| Compound | Case | Functional | Remark | Stable charge state throughout the Si band gap [e] |
|---|---|---|---|---|
| a regular Hf atom (as a self-trapping site) near the interface of HfO2/SiO2 on Si(110) | 1.8 Å into the amorphous HfO2 from interface 3, the second interface of SiO2 with HfO2, at a site bonded to 5 O | TASK | one site in one model; shallow levels aren't counted | 0.00 |